DFT results

When O_i× in BiLaO3 (P21/c, #14) (40-atom cell) is calculated with GGA-PBEsol, the largest displacement magnitude among host-lattice atoms is 1.277 Å.

When V_Si× (site 2 of 6) in ordered Sn0.4Si0.6 (Cm, #8) (30-atom cell) is calculated with r²SCAN, the largest displacement magnitude among host-lattice atoms is 2.099 Å.

We ran r²SCAN on H_i× in SbSc5Sn2 (I4/mcm, #140) (32-atom cell) and found that its largest displacement magnitude among host-lattice atoms is 0.015 Å.

When P_i× in ordered Hf0.5Zr0.5As0.5P0.5 (R3m, #160) (28-atom cell) is calculated with r²SCAN, the largest displacement magnitude among host-lattice atoms is 0.323 Å.

We ran r²SCAN on F_i× in AsGa2In2N3 (Cm, #8) (32-atom cell) and found that its largest displacement magnitude among host-lattice atoms is 0.143 Å.

We ran r²SCAN on V_Ge× (9-fold site) in Ca3Ge3Pt2 (P21/m, #11) (32-atom cell) and found that its largest displacement magnitude among host-lattice atoms is 0.344 Å.

When a neutral Cl vacancy in KICl2 (C2/c) (32-atom cell) is calculated with GGA-PBEsol, the largest displacement magnitude among host-lattice atoms is 0.601 Å.

When I_i× in AsBr2IZn3 (Pm, #6) (28-atom cell) is calculated with r²SCAN, the largest displacement magnitude among host-lattice atoms is 2.372 Å.